First-principles data

r2SCAN on HSE06 geometries predicts that a nitrogen antisite on the boron site in hexagonal BN (at the measured lattice, charge -1, spin 1/2, about Cs symmetry, nucleus: B with 3 N at 1.45 to 1.48 Å, 2.5 Å from the atom with the most spin, mean of 2 alike) (remark: a lower, rearranged state exists; in a test radical the isotropic part was over 25% off the all-electron value) has an isotropic ¹¹B hyperfine coupling a of 12.8 MHz and an axial ¹¹B hyperfine coupling b (A∥ = a + 2b) of 2.40 MHz.